DFT results

Crystal  Space group  System  Theory  Remark  Result
ordered ScNbFeSi<sub>1.5</sub>Ge<sub>0.5</sub>  #8  -  v2-sregTM  -  average DOS within approximately ±0.4 eV of the Fermi level 0.751 states/eV per atom
Rh<sub>6</sub>PtGa  #12  neutral Ga-on-Pt antisite, supercell size: 32 atoms  optB88-vdW  -  average DOS within approximately ±0.4 eV of the Fermi level 1.167 states/eV per atom
PdTe2  P-3m1  Ge substituting for Pd, 1 in 9  DFT-LDA  doubtful  average DOS within approximately ±0.4 eV of the Fermi level 0.464 states/eV per atom
La<sub>6</sub>SiP<sub>2</sub>S<sub>3</sub>  #12  neutral Si-on-P antisite, supercell size: 36 atoms  DFT (PBEsol)  doubtful: it relaxed to a cell whose proportions differ from the given one's by over 8%  average DOS within approximately ±0.4 eV of the Fermi level 0.341 states/eV per atom
Hf3Ag  Pm-3n  -  DFT (PBEsol)  -  average DOS within approximately ±0.4 eV of the Fermi level 1.067 states/eV per atom
Ta<sub>3</sub>IrRh<sub>2</sub>  #123  neutral Ta monovacancy (next to 4 Ir, 4 Rh and 4 Ta), supercell size: 24 atoms  r2SCAN+SOC  -  average DOS within approximately ±0.4 eV of the Fermi level 0.733 states/eV per atom
HfTi<sub>2</sub>C<sub>3</sub>  #139  neutral C monovacancy (next to 4 Hf and 2 Ti), supercell size: 30 atoms  DFT (PBEsol)  -  average DOS within approximately ±0.4 eV of the Fermi level 0.191 states/eV per atom
TaW<sub>7</sub>  #115  neutral W monovacancy (site 1 of 3), supercell size: 32 atoms  r2SCAN+SOC  -  average DOS within approximately ±0.4 eV of the Fermi level 0.574 states/eV per atom
Fe5Ga3  Cmmm  -  DFT (PBEsol)  -  average DOS within approximately ±0.4 eV of the Fermi level 0.861 states/eV per atom; spin polarization ratio near the Fermi energy -55.89 %; shear modulus (VRH average) 63.73 GPa; Hill-averaged Young's modulus 170.0 GPa; maximum site-projected spin moment 2.089 μ_B; Poisson's ratio from the Hill-averaged bulk and shear moduli 0.334
Fe<sub>2</sub>Co<sub>3</sub>Si<sub>3</sub>  #38  -  HSE06 hybrid DFT  -  average DOS within approximately ±0.4 eV of the Fermi level 0.274 states/eV per atom; spin polarization ratio near the Fermi energy -19.85 %; maximum site-projected spin moment 3.009 μ_B
δ-WN  -  As substitutional on N, 1 in every 18 substituted  HSE12s  doubtful: the cells may differ in a second way, such as a distortion that only some of them made, so their differences needn't come from the stated change  average DOS within approximately ±0.4 eV of the Fermi level 0.360 states/eV per atom
L12 FePd<sub>3</sub>  -  Ni substitutional on Fe, 25% Ni doping  DFT-LDA  -  average DOS within approximately ±0.4 eV of the Fermi level 1.170 states/eV per atom; spin polarization ratio near the Fermi energy -36.08 %; total spin magnetic moment of the cell 13.55 μ_B; maximum site-projected spin moment 3.156 μ_B
D0c Pt<sub>3</sub>Al  -  Cu substitutional on Al, 1 in every 8 substituted  HSE06 hybrid DFT  -  average DOS within approximately ±0.4 eV of the Fermi level 0.458 states/eV per atom
Co<sub>3</sub>Si  #194  Ti substitutional on Si, 1 in every 6 substituted  r2SCAN+rVV10  -  average DOS within approximately ±0.4 eV of the Fermi level 1.055 states/eV per atom
AgAu<sub>3</sub>Cu<sub>2</sub>Ga<sub>4</sub>  #38  -  HSE06 hybrid DFT  -  average DOS within approximately ±0.4 eV of the Fermi level 0.255 states/eV per atom
ScAgSn  #186  Cd substitutional on Sn, 1 in every 12 substituted  HISS  -  average DOS within approximately ±0.4 eV of the Fermi level 0.212 states/eV per atom
Nb<sub>4</sub>W<sub>3</sub>  #1  neutral Nb monovacancy (site 2 of 4), supercell size: 35 atoms  HSE06 hybrid DFT  -  average DOS within approximately ±0.4 eV of the Fermi level 0.687 states/eV per atom
ordered Zr<sub>0.75</sub>Ti<sub>0.25</sub>As  #156  neutral Ti monovacancy, supercell size: 32 atoms  SG4  -  average DOS within approximately ±0.4 eV of the Fermi level 0.419 states/eV per atom
fcc Ag  -  Pt at a substitutional site, 1 in every 27 substituted  DFT (PBEsol)  doubtful  average DOS within approximately ±0.4 eV of the Fermi level 0.335 states/eV per atom
Ag<sub>3</sub>SeF<sub>2</sub>  #71  neutral He at an interstitial site, supercell size: 30 atoms  HSE06 hybrid DFT  -  average DOS within approximately ±0.4 eV of the Fermi level 0.164 states/eV per atom
Ca<sub>5</sub>InGa<sub>2</sub>  #69  neutral In-on-Ca antisite (14-fold site), supercell size: 32 atoms  r2SCAN meta-GGA  -  average DOS within approximately ±0.4 eV of the Fermi level 0.658 states/eV per atom
WMo<sub>2</sub>Al  #131  -  optB88-vdW  -  average DOS within approximately ±0.4 eV of the Fermi level 0.434 states/eV per atom
LaCuZnGa<sub>2</sub>  #119  Li substitutional on Cu, 1 in every 5 substituted  r2SCAN meta-GGA  -  average DOS within approximately ±0.4 eV of the Fermi level 0.396 states/eV per atom
PdNiCuIn<sub>2</sub>  #156  neutral interstitial Pd, supercell size: 30 atoms  MS0  -  average DOS within approximately ±0.4 eV of the Fermi level 0.433 states/eV per atom